Calculated properties

Formula; Case; Functional; E_vac − E_VBM [eV]; experimental value
B1 BaTe(110) surface; 12.5 Å film; PBE+D3; 3.24; BaTe (cubic, Fm-3m): ionisation energy = 4.8 eV (298 K, photoelectric threshold)